DFT results

Within HSE06, ZrNbCN in Pmma (remark: doubtful: it includes the strain energy of another functional's geometry) is found to have a formation energy of -1.2 eV per atom.

Within r2SCAN, orthorhombic TlIn4I5 in #71 is found to have a formation energy of -0.7 eV per atom.